DFT results

When tetragonal InGaAs2 (100) [zincblende (110)] on a cubic Rb2TeCl6 (110) substrate is calculated with r²SCAN+rVV10 with HSE06 band edges, the VBO (InGaAs2 relative to Rb2TeCl6) is 2.51 eV and the CBO (InGaAs2 relative to Rb2TeCl6) is -0.01 eV.